DFT results

Within r²SCAN, CaAuGa (Imm2) is found to have an E_f of -0.78 eV per atom.
B2Gd2N2NiRh (P-4m2, no. 115) was studied in r²SCAN, where its E_f equals -1.22 eV per atom.
F11Ni6O (Pm, no. 6) was studied in r2SCAN+U, where its E_f equals -2.15 eV per atom.
Within r2SCAN+U, MnPtF6 (R-3) is found to have an E_f of -2.13 eV per atom.
Within r2SCAN+rVV10, InLaSe2 (R-3m, no. 166) is found to have an E_f of -1.53 eV per atom.
Within r²SCAN, Cr3Mo3Si2 (R32, no. 155) is found to have an E_f of -0.20 eV per atom.
BePaPt (P63/mmc, no. 194) was studied in r²SCAN, where its E_f equals -0.71 eV per atom.
Within r²SCAN, BaCu2GeS4 (I222, no. 23) is found to have an E_f of -0.93 eV per atom.
AgBa4Cu3 (Pmm2, no. 25) was studied in r²SCAN, where its E_f equals -0.04 eV per atom.
Cl6DyLiRb2 (P21/c, no. 14) was studied in r2SCAN+rVV10, where its E_f equals -2.49 eV per atom.
AgSeCl4 (C2/c) was studied in r2SCAN+rVV10, where its E_f equals -0.47 eV per atom.
H2Se3Th2 (Immm, no. 71) was studied in r²SCAN, where its E_f equals -1.52 eV per atom.
Fe4NbNi15 (P4/mmm, no. 123) was studied in r²SCAN, where its E_f equals -0.14 eV per atom.
CCaIrRh2 (P4/mmm, no. 123) was studied in r²SCAN, where its E_f equals -0.22 eV per atom.
Within r2SCAN+rVV10, SnSr2Te4 (Ama2, no. 40) is found to have an E_f of -1.20 eV per atom.
Ce3Rb3S8Y (R-3m, no. 166) was studied in r2SCAN+rVV10, where its E_f equals -2.12 eV per atom.
Within r²SCAN, AlCo3 (Pmmn, no. 59) is found to have an E_f of -0.14 eV per atom.
Ca4FeNi2C5 (C2/m) was studied in r²SCAN, where its E_f equals -0.22 eV per atom.
Au2La6Ru (P21/c, no. 14) was studied in r²SCAN, where its E_f equals -0.51 eV per atom.
Within r²SCAN, Th4Sb3N4 (Amm2) is found to have an E_f of -1.60 eV per atom.
FeNi2 (I41/amd) was studied in r²SCAN, where its E_f equals -0.11 eV per atom.
Cr3Pd7 (C2/m, no. 12) was studied in r²SCAN, where its E_f equals -0.16 eV per atom.
C12H12Br2N4O3 (P21, no. 4) was studied in r2SCAN+rVV10, where its E_f equals -0.23 eV per atom.
C16H12F2N2O (P-1) was studied in r2SCAN+rVV10, where its E_f equals -0.17 eV per atom.
AgPu4O12 (C2/m) was studied in r²SCAN, where its E_f equals -2.46 eV per atom.
Within r2SCAN+U, CuMgMn3O8 (C2/m, no. 12) is found to have an E_f of -1.78 eV per atom.
Within r²SCAN, Nd2V2O4(SeO3)4·H2O (C2/c, no. 15) is found to have an E_f of -1.90 eV per atom.
PbIn2ThTe4 (P2/m) was studied in r2SCAN+rVV10, where its E_f equals -0.72 eV per atom.
Within r2SCAN+rVV10, Na3GdCl6 (R3) is found to have an E_f of -2.35 eV per atom.
AuMo2V3 (P4/mmm, no. 123) was studied in r²SCAN, where its E_f equals -0.09 eV per atom.
Cu2Pd4Pt3 (C2/m, no. 12) was studied in r²SCAN, where its E_f equals -0.09 eV per atom.
Within r2SCAN+U, AsCuO4Tl (C2/c, no. 15) is found to have an E_f of -1.23 eV per atom.